Computed values

La4Se3O in No. 221
functional: LDA
remark: doubtful: the cell and its end members may not have kept one structure
energy of mixing ΔE_mix (reference states: LaSe and LaO, both in space group Fm-3m): 258.9 meV atom⁻¹